Compound & Space group & Functional & Result \\
\hline
Hf-Ni-Au-Al compound Hf2NiAu3Al2 & P3m1 & DFT-r2SCAN & average atomic basin volume of hafnium from Bader analysis 13.9 Å^3; average atomic basin volume of nickel from Bader analysis 16.9 Å^3; average atomic basin volume of gold from Bader analysis 25.2 Å^3; average atomic basin volume of aluminum from Bader analysis 8.6 Å^3 \\
NaTlMg2F6 & P4/mmm & DFT-r2SCAN & average atomic basin volume of sodium from Bader analysis 9.6 Å^3; average atomic basin volume of thallium from Bader analysis 23.1 Å^3; average atomic basin volume of magnesium from Bader analysis 4.4 Å^3; average atomic basin volume of fluorine from Bader analysis 14.2 Å^3 \\
BaCdP (barium cadmium phosphide) & C2/m & r2SCAN+rVV10 & average atomic basin volume of barium from Bader analysis 29.3 Å^3; average atomic basin volume of cadmium from Bader analysis 24.3 Å^3; average atomic basin volume of phosphorus from Bader analysis 33.8 Å^3 \\
RbAcVS4 (rubidium actinium vanadium sulfide) & P2_1/m & r2SCAN+rVV10 & average atomic basin volume of rubidium from Bader analysis 28.3 Å^3; average atomic basin volume of actinium from Bader analysis 24.5 Å^3; average atomic basin volume of vanadium from Bader analysis 10.1 Å^3; average atomic basin volume of sulfur from Bader analysis 33.5 Å^3 \\
low-cristobalite gallium orthophosphate & - & DFT-r2SCAN & average atomic basin volume of gallium from Bader analysis 8.7 Å^3; average atomic basin volume of phosphorus from Bader analysis 2.7 Å^3; average atomic basin volume of oxygen from Bader analysis 17.8 Å^3 \\
Fe-Ni compound FeNi2 & C2/m & DFT-r2SCAN & average atomic basin volume of iron from Bader analysis 10.4 Å^3; average atomic basin volume of nickel from Bader analysis 11.3 Å^3 \\
Fr2NaMo3F12 (francium sodium molybdenum fluoride) & R-3m & r2SCAN+U & average atomic basin volume of francium from Bader analysis 45.1 Å^3; average atomic basin volume of sodium from Bader analysis 8.0 Å^3; average atomic basin volume of molybdenum from Bader analysis 13.0 Å^3; average atomic basin volume of fluorine from Bader analysis 16.3 Å^3 \\
Ca2RhZn3Ge4 & P-4m2 & DFT-r2SCAN & average atomic basin volume of calcium from Bader analysis 14.2 Å^3; average atomic basin volume of rhodium from Bader analysis 21.5 Å^3; average atomic basin volume of zinc from Bader analysis 16.4 Å^3; average atomic basin volume of germanium from Bader analysis 22.0 Å^3 \\
Pd7GaAs2 (palladium gallium arsenide) & I4/mmm & DFT-r2SCAN & average atomic basin volume of palladium from Bader analysis 16.6 Å^3; average atomic basin volume of gallium from Bader analysis 12.3 Å^3; average atomic basin volume of arsenic from Bader analysis 14.9 Å^3 \\
Hf2V3Mn & R-3m & DFT-r2SCAN & average atomic basin volume of hafnium from Bader analysis 16.2 Å^3; average atomic basin volume of vanadium from Bader analysis 15.5 Å^3; average atomic basin volume of manganese from Bader analysis 18.4 Å^3 \\
urea (carbamide) & P-42_1m & r2SCAN+rVV10 & average atomic basin volume of carbon from Bader analysis 4.1 Å^3; average atomic basin volume of hydrogen from Bader analysis 2.9 Å^3; average atomic basin volume of oxygen from Bader analysis 17.1 Å^3; average atomic basin volume of nitrogen from Bader analysis 17.5 Å^3 \\
K2Ce2PuSe6 (potassium cerium plutonium selenide) & C2/m & r2SCAN+rVV10 & average atomic basin volume of potassium from Bader analysis 22.4 Å^3; average atomic basin volume of cerium from Bader analysis 20.6 Å^3; average atomic basin volume of plutonium from Bader analysis 21.2 Å^3; average atomic basin volume of selenium from Bader analysis 40.6 Å^3 \\
Cr3Ni12Cu & P4/mmm & DFT-r2SCAN & average atomic basin volume of chromium from Bader analysis 9.7 Å^3; average atomic basin volume of nickel from Bader analysis 11.2 Å^3; average atomic basin volume of copper from Bader analysis 10.6 Å^3 \\
ScWN3 (scandium tungsten nitride) & P2_1/m & DFT-r2SCAN & average atomic basin volume of scandium from Bader analysis 9.5 Å^3; average atomic basin volume of tungsten from Bader analysis 11.4 Å^3; average atomic basin volume of nitrogen from Bader analysis 15.6 Å^3 \\
Y3Co2Ge4 (yttrium cobalt germanide) & C2/m & DFT-r2SCAN & average atomic basin volume of yttrium from Bader analysis 15.6 Å^3; average atomic basin volume of cobalt from Bader analysis 15.0 Å^3; average atomic basin volume of germanium from Bader analysis 23.1 Å^3 \\
Li2Mn2Cl7 (lithium manganese chloride) & C2/m & r2SCAN+U+rVV10 & average atomic basin volume of lithium from Bader analysis 4.0 Å^3; average atomic basin volume of manganese from Bader analysis 11.5 Å^3; average atomic basin volume of chlorine from Bader analysis 32.4 Å^3 \\
Y3Al & Pm-3m & DFT-r2SCAN & average atomic basin volume of yttrium from Bader analysis 22.9 Å^3; average atomic basin volume of aluminum from Bader analysis 40.7 Å^3 \\
LaRh2As2 (lanthanum rhodium arsenide) & P4/nmm & DFT-r2SCAN & average atomic basin volume of lanthanum from Bader analysis 20.7 Å^3; average atomic basin volume of rhodium from Bader analysis 18.4 Å^3; average atomic basin volume of arsenic from Bader analysis 17.9 Å^3 \\
Ca-Ni-Ag compound Ca2NiAg & Amm2 & DFT-r2SCAN & average atomic basin volume of calcium from Bader analysis 15.8 Å^3; average atomic basin volume of nickel from Bader analysis 30.8 Å^3; average atomic basin volume of silver from Bader analysis 33.9 Å^3 \\
Ac2CoMnO6 (actinium cobalt manganese oxide) & Fm-3m & r2SCAN+U & average atomic basin volume of cobalt from Bader analysis 8.0 Å^3; average atomic basin volume of manganese from Bader analysis 6.5 Å^3; average atomic basin volume of actinium from Bader analysis 19.7 Å^3; average atomic basin volume of oxygen from Bader analysis 11.4 Å^3 \\
Pr-Pt-In compound Pr2Pt2In & P4/mbm & DFT-r2SCAN & average atomic basin volume of praseodymium from Bader analysis 20.0 Å^3; average atomic basin volume of platinum from Bader analysis 27.0 Å^3; average atomic basin volume of indium from Bader analysis 27.2 Å^3 \\
KInGe & P4/nmm & DFT-r2SCAN & average atomic basin volume of potassium from Bader analysis 24.1 Å^3; average atomic basin volume of indium from Bader analysis 24.9 Å^3; average atomic basin volume of germanium from Bader analysis 38.6 Å^3 \\
RbCoPu2S4 (rubidium cobalt plutonium sulfide) & Cmcm & DFT-r2SCAN & average atomic basin volume of rubidium from Bader analysis 26.1 Å^3; average atomic basin volume of cobalt from Bader analysis 13.4 Å^3; average atomic basin volume of plutonium from Bader analysis 20.8 Å^3; average atomic basin volume of sulfur from Bader analysis 28.7 Å^3 \\
YMg30CoO32 (yttrium magnesium cobalt oxide) & P4/mmm & r2SCAN+U & average atomic basin volume of yttrium from Bader analysis 11.0 Å^3; average atomic basin volume of magnesium from Bader analysis 4.5 Å^3; average atomic basin volume of cobalt from Bader analysis 11.0 Å^3; average atomic basin volume of oxygen from Bader analysis 14.2 Å^3 \\